We ran r2SCAN meta-GGA on Si on C's site next to interstitial F in 4H-SiC [P63mc] (on the quasi-cubic site of C, net spin 1 μB at charge +2 and 0 μB at charge +1, in a metastable form at charge +1) (remark: one charge is never the lowest (negative U); the carrier changes its orbital on the way; one charge would lose its carrier to a band; from an extrapolated curve; such barriers missed their lab check, and real ones can be far lower) and found that its classical activation energy for electron capture at charge +2, from the CC diagram is 0.89 eV. We ran r2SCAN meta-GGA on N on the O site next to an interstitial H atom (N_O–H_i) in ZnO (zinc monoxide) (net magnetization 1 μB (q = +1), 0 μB (q = 0), metastable geometry for q = 0) (remark: one charge would lose its carrier to a band; from an extrapolated curve; such barriers missed their lab check, and real ones can be far lower) and found that its classical activation energy for electron capture at charge +1, from the CC diagram is 0.55 eV, its activation barrier for capture of an electron at charge +1, Marcus model is 0.95 eV and its Marcus activation energy for hole capture by the defect in charge state 0 is 0.10 eV. We ran r2SCAN meta-GGA on Mg on the Hf site next to an O vacancy (Mg_Hf–V_O) in monoclinic hafnium(IV) oxide [No. 14] (O sublattice position coordinated by 3 Hf atoms, mean separation 2.08 Å, total spin magnetization 0 μB (charge state +2), 1 μB (charge state +1)) (remark: one charge is never the lowest (negative U); one vibration describes it poorly; from an extrapolated curve; such barriers missed their lab check, and real ones can be far lower) and found that its classical activation energy for electron capture at charge +2, from the CC diagram is 0.06 eV and its activation barrier for capture of an electron at charge +2, Marcus model is 0.13 eV. We ran HSE06 hybrid DFT on Sn on the In site next to an In vacancy (Sn_In–V_In) in c-diindium trioxide (In sites: CN = 6 to O, d_avg = 2.18 Å, and CN = 6 to O, d_avg = 2.19 Å, M = 2 μB (q = +2), 1 μB (q = +1)) (remark: the carrier changes its orbital on the way; such barriers missed their lab check, and real ones can be far lower) and found that its classical activation energy for electron capture at charge +2, from the CC diagram is 0.19 eV and its activation barrier for capture of an electron at charge +2, Marcus model is 0.29 eV. When Al on Ga's site next to Li on Ga's site in wurtzite GaN [P63mc] (net spin 2 μB at charge 0 and 1 μB at charge -1) is calculated with r2SCAN meta-GGA (remark: from an extrapolated curve; such barriers missed their lab check, and real ones can be far lower), the classical hole trapping barrier from configuration-coordinate potential energy curves, defect charge -1 before capture is 0.00 eV and the Marcus activation energy for hole capture by the defect in charge state -1 is 0.00 eV. When Mg on the Si site next to P on the Si site (Mg_Si–P_Si) in low quartz (silicon(IV) oxide) (μ_tot(q = +2) = 1 μB, μ_tot(q = +1) = 0 μB) is calculated with r2SCAN meta-GGA (remark: it has rearranged away from the named sites; the spin is unsure; one charge would lose its carrier to a band; from an extrapolated curve; such barriers missed their lab check, and real ones can be far lower), the classical hole trapping barrier from configuration-coordinate potential energy curves, defect charge +1 before capture is 0.39 eV and the Marcus activation energy for hole capture by the defect in charge state +1 is 0.40 eV. We ran HSE06 hybrid DFT on Cu on Ti's site in anatase TiO2 [I41/amd] (net spin 2 μB at charge -1 and 1 μB at charge -2) (remark: the carrier changes its orbital on the way; from an extrapolated curve; such barriers missed their lab check, and real ones can be far lower) and found that its classical activation energy for electron capture at charge -1, from the CC diagram is 0.23 eV. When Se on O's site in β-Ga2O3 [C2/m] (on the O site with 3 Ga neighbours at a mean 1.91 Å, net spin 1 μB at charge +3 and 0 μB at charge +2) is calculated with HSE06 hybrid DFT (remark: one charge is never the lowest (negative U); such barriers missed their lab check, and real ones can be far lower), the classical activation energy for electron capture at charge +3, from the CC diagram is 0.81 eV and the activation barrier for capture of an electron at charge +3, Marcus model is 1.13 eV. When Co on La's site in hexagonal La2O3 [P-3m1] (net spin 3 μB at charge -1 and 2 μB at charge -2, in a metastable form at charge -1) is calculated with HSE06 hybrid DFT (remark: it has rearranged away from the named sites; a real capture probably passes through an excited state; such barriers missed their lab check, and real ones can be far lower), the classical activation energy for electron capture at charge -1, from the CC diagram is 0.06 eV and the activation barrier for capture of an electron at charge -1, Marcus model is 0.05 eV. When Ga at a substitutional site next to Sn at a substitutional site (Ga_Si–Sn_Si) in Si (elemental silicon) (μ_tot(q = 0) = 1 μB, μ_tot(q = -1) = 0 μB) is calculated with HISS (remark: the pair isn't bound at some charges; from an extrapolated curve; such barriers missed their lab check, and real ones can be far lower), the classical activation energy for electron capture at charge 0, from the CC diagram is 0.95 eV and the classical hole trapping barrier from configuration-coordinate potential energy curves, defect charge -1 before capture is 0.07 eV. We ran r2SCAN meta-GGA on Zn on the Al site next to a N vacancy (Zn_Al–V_N) in AlN (aluminium nitride) (μ_tot(q = 0) = 0 μB, μ_tot(q = -1) = 1 μB) (remark: such barriers missed their lab check, and real ones can be far lower) and found that its classical activation energy for electron capture at charge 0, from the CC diagram is 0.01 eV and its activation barrier for capture of an electron at charge 0, Marcus model is 0.01 eV. When Sn on the Y site (Sn_Y) in cubic yttrium sesquioxide [No. 206] (Y sublattice position coordinated by 6 O atoms, mean separation 2.28 Å, total spin magnetization 1 μB (charge state -2), 0 μB (charge state -3)) is calculated with HISS (remark: one charge is never the lowest (negative U); such barriers missed their lab check, and real ones can be far lower), the classical activation energy for electron capture at charge -2, from the CC diagram is 0.06 eV and the activation barrier for capture of an electron at charge -2, Marcus model is 0.06 eV. When Tc on Si's site in beta-Si3N4 [P63/m] (net spin 1 μB at charge +2 and 2 μB at charge +1) is calculated with DD-r²SCAN (remark: such barriers missed their lab check, and real ones can be far lower), the classical hole trapping barrier from configuration-coordinate potential energy curves, defect charge +1 before capture is 0.01 eV and the Marcus activation energy for hole capture by the defect in charge state +1 is 0.01 eV. When Y on Ge's site in α-quartz GeO2 [P3121] (net spin 1 μB at charge 0 and 0 μB at charge -1) is calculated with r2SCAN meta-GGA (remark: the same atoms are lower as another defect; one vibration describes it poorly; from an extrapolated curve; such barriers missed their lab check, and real ones can be far lower), the classical hole trapping barrier from configuration-coordinate potential energy curves, defect charge -1 before capture is 0.11 eV. We ran HISS on As on the Al site (As_Al) in α-aluminum(III) oxide (μ_tot(q = 0) = 0 μB, μ_tot(q = -1) = 1 μB) (remark: such barriers missed their lab check, and real ones can be far lower) and found that its classical activation energy for electron capture at charge 0, from the CC diagram is 0.00 eV and its activation barrier for capture of an electron at charge 0, Marcus model is 0.01 eV. We ran DD-r²SCAN on C on B's site in h-BN [P63/mmc] (net spin 1 μB at charge 0 and 0 μB at charge -1) (remark: such barriers missed their lab check, and real ones can be far lower) and found that its classical activation energy for electron capture at charge 0, from the CC diagram is 0.00 eV and its activation barrier for capture of an electron at charge 0, Marcus model is 0.02 eV.